First-principles data

| Formula | System | Functional | Remark | Thermodynamically stable charge state at EF = E_VBM of orthorhombic Hf0.5Zr0.5O2 [e] | Stable charge state with the Fermi level at the CBM of orthorhombic Hf0.5Zr0.5O2 [e] |
|---|---|---|---|---|---|
| O vacancy with added H near the interface of orthorhombic Hf0.5Zr0.5O2(100) on amorphous SiO2 | 0.7 Å into the orthorhombic Hf0.5Zr0.5O2 from interface 1 | r2SCAN | one site in one model; shallow levels aren't counted; the passivant doesn't stay bonded at the defect; includes a wider rearrangement of the stack; its depth differs with its charge | 3 | 1 |